tetragonal YRhSi3 (I4mm, tetragonal) by r²SCAN -> electrical resistivity of a square nanowire 8 nm wide at 300 K (r2SCAN) 44.4 μΩ cm